First-principles data

* amorphous HfO2 with 6.7 OH per nm², reaction C3H4F3S* → C3H3F3 + S* + H* at a full inhibitor layer of CF3C2H4SH (bound by CF3C2H4SH + OH* → C3H4SF3* + H2O; 3.3 per nm²), 1.19 nm² cell: transition-state theory on rev-vdW-DF2//r2SCAN+rVV10 (remark: r2SCAN+rVV10 missed its lab check on layers' densities and losses; one patch of a glass that a learned potential made; the loss may only thin the layer; with estimated vibrations) log10 of the site-normalized net reaction rate in s⁻¹ at 150 °C, with competing channels neglected -8.3, log10 of the site-normalized net reaction rate in s⁻¹ at 250 °C, with competing channels neglected -4.3, log10 of the site-normalized net reaction rate in s⁻¹ at 350 °C, with competing channels neglected -1.6, log10 of the site-normalized net reaction rate in s⁻¹ at 450 °C, with competing channels neglected 0.4